Calculated properties

r2SCAN meta-GGA predicts that Hf2TiNi2Rh2As4 (space group Pm) has an EFG Vzz (Ti) of -2.75 ×10²¹ V/m², an EFG asymmetry (Ti) of 0.13, an absolute value of the nuclear quadrupole coupling constant of titanium of 16.4 MHz and a position of the highest-frequency peak in the titanium NQR spectrum of 3.51 MHz.